| compound | space group | case | measured | method | remark | result |
|---|---|---|---|---|---|---|
| double perovskite La2CrFeO6 | R-3 | neutral La vacancy, vs. pure elements, 30 atoms/cell | - | GGA-PBEsol | - | E_form 7.75 eV |
| Ag2CO3 | P21/m | (001) surface, 5.0 Å film | - | GGA-PBE | - | γ_surf 0.29 J/m² |
| 2H-GaSb | - | - | - | GGA-PBEsol | - | volume 28.4 Å³ per atom |
| Mg2CdO3 | I4/mmm | - | - | rSCAN | - | calculated largest energy gap near the Fermi level 1.834 eV; calculated energy of the lowest unoccupied state relative to the highest occupied state 1.834 eV |
| CaLaCu4Ge4 | C2/m | neutral Cu self-interstitial, vs. pure elements, 30 atoms/cell | - | MACE-MPA-0 (machine-learned potential) | - | E_form 1.71 eV |
| KAsF6 | R-3 | (11-20)-oriented surface, slab thickness = 7.4 Å | - | GGA-PBEsol | - | γ_surf 0.06 J/m² |
| MgZnO2 | P4/mmm | (110)-oriented surface, slab thickness = 6.3 Å | Mg0.5Zn0.5O (alloy): band gap = 4.5 eV (film, metastable solid solution) | HSE06@PBE | - | calculated energy band gap 3.02 eV |
| Pb4TeSe3 | Pm-3m | - | - | GGA-PBEsol | - | calculated energy of the lowest unoccupied state relative to the highest occupied state 0.035 eV |
| Zn3CdCl8 | R-3m | - | - | HSE06@PBE | - | calculated largest energy gap near the Fermi level 5.350 eV; calculated energy of the lowest unoccupied state relative to the highest occupied state 5.350 eV |
| C | - | B on a lattice site in a sheet, +2% in-plane biaxial strain, 12.5% B doping | - | HSE | doubtful | work function Φ 5.61 eV |
| TaNb2CN2 | Imm2 | (010)-oriented surface, slab thickness = 4.4 Å | - | PET-MAD-S 1.6 (machine-learned potential) | - | γ_surf 1.41 J/m² |
| CuI | P4/nmm | freestanding sheet, 3-layer stack | CuI (F-43m): ionisation energy = 6 eV (photoemission threshold) | PBEsol+D3(BJ) | - | E_vac − E_VBM 4.64 eV |